Calculations on a H-on-O substitution (H_O) in a-La₀.₁₈₁₈Si₀.₁₈₁₈O₀.₆₃₆₄ (mean across sites, Fermi energy at the valence band edge, with molecular H₂ and molecular O₂ as reference states) with HSE06 hybrid DFT (remark: this method failed its lab check; a learned potential made the glass) yield a formation energy (charge +1) of 1.13 eV, a formation energy (charge 0) of 6.20 eV and a formation energy (charge -1) of 10.11 eV.